Computed values

r²SCAN+rVV10, against HSE06's band edges gives Sb on S's site in Cu2InGaS4 in I-4 an EA − EV for Sb of 1.20 eV and a distance of the deepest charge transition level from the closer band edge of 0.51 eV.